Calculated properties

perovskite SrZrO3 with 1 substitutional Sc_Zr and 1 interstitial H in 8 formula units, zero-stress geometry in P1, lowest-energy atomic arrangement found, axes chosen so that apc ≤ bpc ≤ cpc by r²SCAN+rVV10 (remark: not checked against measurements) => a-axis length 4.088 Å, lattice constant b 4.105 Å, c-axis lattice constant 4.112 Å, volume per formula unit 69.01 Å³, mean interoctahedral B–X–B bond angle 155.2 deg, max. cell-angle deviation from 90° 0.6 deg
Si-H bond cleavage in SiH(GeH3)2-H, a SiGe cluster model, by aqueous acid hydrolysis with H3O⁺, extra explicit H2O: 3, etchant: 1 mol/L, pathway: direct, no adduct by r²SCAN-D4/SMD//B3LYP-D4 (remark: this method missed its lab check; probably too high, as the hydronium must stay beside the bond) => effective activation Gibbs energy at 25 °C (maximum rise above the lowest preceding minimum, reactants included) 124.5 kJ mol⁻¹, log10 of the per-bond transition state theory rate in s⁻¹ at 25 °C in 1 M etchant -9.0
wurtzite ZnO (P63mc), Tc on Zn's site, net spin 3 μB at charge +2 and 4 μB at charge +1, in a metastable form at charge +2 by HSE06 + one-dimensional multiphonon theory (remark: from an extrapolated curve; such values missed their lab check badly, and real capture can be far faster) => σn(T = 300 K) for direct multiphonon capture of an electron at a defect of charge +2 2e-14 cm², σn(T = 150 K) for direct multiphonon capture of an electron at a defect of charge +2 1.6e-14 cm², σn(T = 450 K) for direct multiphonon capture of an electron at a defect of charge +2 2.2e-14 cm², electron capture coefficient Cn at 300 K by direct multiphonon capture, initial charge state +2 4.8e-07 cm³/s, local Arrhenius activation energy of the electron-capture cross-section σn at about 300 K, trap charge +2 before capture 0.01 eV
rhombohedral YOF (R-3m), P substituting for O by HSE (remark: a further charge may be stable; not checked against measurements) => maximum stable charge state, q_max 7 e
Co (P6_3/mmc), freestanding 1.19-nm-thick (0001)-oriented thin film, 6 atomic layers thick, top surface covered by an ordered oxygen overlayer at 9.6 atoms nm⁻² by GGA-PBEsol (remark: this method missed its lab check on elements' work functions) => average work function of the top and bottom surfaces 5.56 eV
HF2⁻-mediated Sc–O bond scission in the Sc2O3 model cluster Sc(OH)F(H2O)-OSc(OH)2(H2O) in water, explicit solvation by 3 further H2O, 1 mol dm⁻³ etchant, mechanism in which the metal first coordinates the new ligand by ωB97M-V/SMD//B3LYP-D4 (remark: this method missed its lab check; includes the metal's uptake of water; the metal may hold too few waters; forms with a further bridge, which can be much lower, were left out) => Gibbs free energy of association of the separated reactants into the reactant complex at 25 °C -79.7 kJ mol⁻¹, ΔG of TS1 for Sc-F bond formation at 25 °C with respect to the separate reactants -67.3 kJ mol⁻¹, free energy of intermediate 3 with respect to the isolated reactants at 25 °C (bond not yet cleaved, metal bearing a new group other than water) -109.9 kJ mol⁻¹
Si0.5Ge0.5(100) with each Si–Ge dimer capped by OH at Si and H at Ge, alternating sides along the row, etch step (*GeH)(*Si)2Si(OH) + HF(g) + H2O(g) → (*GeH)(*Si)2SiF + H2O(g) + H2O(g) (HF replacing OH, with H2O as the proton's relay), silicon atom with starting bonds of 1.66 Å to oxygen, 2.35 and 2.36 Å to silicon and 2.47 Å to germanium, losing the 1.66 Å bond, 1.22 nm² simulation cell by HSE06-D3(BJ)//r²SCAN+rVV10 with a CCSD(T) cluster correction (remark: not checked against measurements; one random arrangement of the alloy) => coadsorption energy E_coads of both reactant molecules (negative = bound) -1.19 eV, ΣE(isolated products) − ΣE(isolated reactants) -0.36 eV, E(adsorbed products) − E(separated reactants) -1.16 eV, total desorption energy of the two gaseous products 0.80 eV
wurtzite AlN, Pt in an interstitial position, neutral defects, 1 × 10²⁰ cm⁻³, 300 K, RTA by PBEsol (partly with r²SCAN force constants) + T-matrix and Boltzmann transport (remark: the same calculation in r2SCAN missed its lab check) => cut-off frequency below which phonon modes account for 50% of the lattice heat conduction 6.7 THz, phonon mean free path at 50% cumulative thermal conductivity 31 nm
exchange reaction Ni(C2H5)Cl(g) + Zn(C2H5)2(g) → Ni(C2H5)2(g) + Zn(C2H5)Cl(g) by ωB97X-D3(BJ) => ΔS_rxn at 298 K and 1 bar -29.6 J/(mol K), ZPE correction to ΔH_rxn 0.5 kJ mol⁻¹
zinc-blende GaP (F-43m), Si on Ga's site next to Si on Ga's site, charge +1, C2v symmetry, local vibrational mode: the highest of 6, shared by the defect's Si and Si by PBEsol at r²SCAN's lattice => harmonic vibrational frequency (64-site supercell, single k-point) 433 cm⁻¹
one additional Cl atom incorporated in an amorphous W4N matrix, avg. across cells by r²SCAN on a learned potential's geometries (remark: an unconverged hop may be higher; a learned potential made the glass) => mean jump length along the easiest percolating path 1.1 Å
overall Pt(s) deposition reaction from Pt(CH3)2(CO)2(g) and H2(g), releasing 2 CO(g) and 2 CH4(g) by rev-vdW-DF2 (remark: this method missed its lab check, putting depositions too far uphill) => electronic energy of reaction -0.78 eV, Gibbs free energy change at 200 °C for gaseous reactants and products each at 1 bar -1.93 eV, Gibbs free energy change at 300 °C for gaseous reactants and products each at 1 bar -2.17 eV, Gibbs free energy change at 400 °C for gaseous reactants and products each at 1 bar -2.40 eV
clean CoSi2(111) with the surface stacking sequence Si/Co/Si, surface Co atom (bonded to 7 Si, and to I of the adsorbate; 0.5 Å below the adsorbate-free surface's top heavy atom) beside reacted HfI4 (split into HfI3 (on Co and Si) and I (on Co and Si)), at a coverage of 0.91/nm² by r²SCAN ΔSCF on r²SCAN+rVV10 geometries (remark: its lab check passed, but had no case like this; its calibration, in a metal, may not carry over; other products may be lower) => BE(Co 2p3/2) relative to the Fermi edge with single-line experimental calibration 778.31 eV
a-In–Ga–Zn–O with cation ratio In:Ga:Zn = 1:1:4, O atom (bonded to 2 Ga and 2 Zn at 1.91 to 2.10 Å), quenched sample no. 6, free of defects by LAK on r²SCAN geometries (remark: such values missed their lab check; a learned potential made the glass) => C_Q(¹⁷O) 1.56 MHz
otherwise H-terminated diamond (111) surface, reaction H(g) + CH3* → CH4(g) (abstraction by a radical) at a surface C atom, H bonded to a neighbouring C, A = 0.88 nm² per cell by RPBE//r²SCAN+rVV10 (remark: not checked against measurements) => adsorption energy before reaction (negative if bound) 0.02 eV, energy change on going from the separated reactants to the separated products -1.78 eV, reaction energy to the adsorbed product state, referenced to the separated reactants, before desorption -1.70 eV, energy of desorption of the gaseous product -0.08 eV
InF3 (01-12) surface, ligand transfer F* + Ga(NMe2)3 → NMe2* + GaF(NMe2)2, which hands NMe2 to a top In atom (originally bonded to 6 F), A = 1.17 nm² per surface cell by rev-vdW-DF2//r²SCAN+rVV10 (remark: not checked against measurements) => adsorption energy before reaction (negative if bound) -2.76 eV, reaction energy to the adsorbed products, referenced to the separated reactants, excluding desorption -2.00 eV, net reaction energy including product desorption, relative to the separated reactants, for the lowest-energy surface form found -0.51 eV